Calculated properties

formula, case, functional, remark, result
bare In0.5Ga0.5As(110), "Si atom (in Cl5Si2; bonded to 3 Cl and Si) of reacted Si2Cl6 (split into Cl5Si2 (on As) and Cl (on Ga)), coverage 0.69 per nm²", PBEsol ΔSCF on r2SCAN+rVV10 geometries, not checked against measurements; the alloy is an ordered stand-in; other products may be lower, Si 2p3/2 BE shift (reference: Si attached to Si and 3 Cl in Si₂Cl₆ vapor) -1.44 eV
clean Si₀.₅Ge₀.₅(100)-p(2×2) with buckled dimers, "Si atom (bonded to 2 N and 2 C) of intact adsorbed SiMe2(NMe2)2, adsorption density 0.82 nm⁻²", HSE06 ΔSCF on r2SCAN+rVV10 geometries, "not checked against measurements; one random arrangement of the alloy; at best metastable, as a reacted form is lower", Si 2p3/2 core-level shift (CLS) referenced to Si with 2 N and 2 C bonded neighbours in an isolated SiMe2(NMe2)2 molecule 0.83 eV
clean (-111) face of HfO₂ in the monoclinic phase, "Si atom (bonded to 4 O, and to O of the surface) of intact adsorbed Si(OEt)4, adsorption density 0.76 nm⁻²", HSE06 ΔSCF on r2SCAN+rVV10 geometries, not checked against measurements, core-level Si 2p3/2 binding-energy shift (relative to Si bonded to 4 O in gaseous Si(OEt)4) 0.78 eV
bare hexagonal La₂O₃(0001) surface, "Si atom (in H2ISi; bonded to 2 H and I, and to O of the surface) of reacted SiH2I2 (split into H2ISi (on La and O) and I (on La)), adsorption density 0.83 nm⁻²", HSE06 ΔSCF on r2SCAN+rVV10 geometries, "not checked against measurements; other products may be lower; a little less sure, as it converged slowly", "EB(Si 2p3/2) − EB(Si 2p3/2, Si bonded to 2 H and 2 I in SiH₂I₂ gas) -1.63 eV"
monoclinic ZrO₂(-111) hydroxylated to 4.5 bridged OH groups/nm², "Si atom (bonded to H and 3 N) of intact adsorbed SiH(NMe2)3, adsorption density 0.75 nm⁻²", r2SCAN ΔSCF on r2SCAN+rVV10 geometries, not checked against measurements; a bond of the surface opens, Si 2p3/2 core-level shift relative to Si bonded to H and 3 N in gas-phase SiH(NMe2)3 0.27 eV; initial-state part of the Si 2p3/2 shift (relative to Si bonded to H and 3 N in gaseous SiH(NMe2)3) 1.43 eV; final-state (screening) part of the Si 2p3/2 shift (relative to Si bonded to H and 3 N in gaseous SiH(NMe2)3) -1.16 eV
adsorbate-free Ge(100) with buckled Ge-Ge dimers in a p(2×2) arrangement, "Si atom (bonded to 4 O) of intact adsorbed Si(OEt)4, adsorption density 0.78 nm⁻²", PBEsol ΔSCF on r2SCAN+rVV10 geometries, not checked against measurements, core-level Si 2p3/2 binding-energy shift (relative to Si bonded to 4 O in gaseous Si(OEt)4) 0.23 eV
clean Cu₂O(111) slab, "Si atom (bonded to 2 N and 2 C) of intact adsorbed SiMe2(NMe2)2, adsorption density 0.81 nm⁻²", r2SCAN ΔSCF on r2SCAN+rVV10 geometries, "not checked against measurements; another termination may be more stable; the surface is metastable, as it has a lower form", Si 2p3/2 core-level shift (CLS) referenced to Si with 2 N and 2 C bonded neighbours in an isolated SiMe2(NMe2)2 molecule 0.71 eV; initial-state part of the Si 2p3/2 shift (relative to Si bonded to 2 N and 2 C in gaseous SiMe2(NMe2)2) 1.99 eV; final-state (screening) part of the Si 2p3/2 shift (relative to Si bonded to 2 N and 2 C in gaseous SiMe2(NMe2)2) -1.28 eV
bare amorphous Al2O3, "Si atom (bonded to N and 3 C) of intact adsorbed SiMe3(NMe2), coverage 0.90 per nm²", HSE06 ΔSCF on r2SCAN+rVV10 geometries, "not checked against measurements; one small patch, and a learned potential made the glass; at best metastable, as a reacted form is lower", Si 2p3/2 CLS (reference: Si bonded to N and 3 C in SiMe3(NMe2) vapor) 1.09 eV
clean Ir(111) surface, "Si atom (in SiH; bonded to H, and to 3 Ir of the surface) of the adsorbed product of the step SiH3* → SiH2* + H* (earlier: SiH4 dissociates at its bond to H), adsorption density 0.98 nm⁻²", PBEsol ΔSCF on r2SCAN+rVV10 geometries, "not checked against measurements; one H had left the Si atom beforehand, which the equation doesn't show; the product may have lower forms", XPS chemical shift of Si 2p3/2 vs. Si bonded to 4 H in SiH₄(g) (adsorbate-free surface work function added) -1.74 eV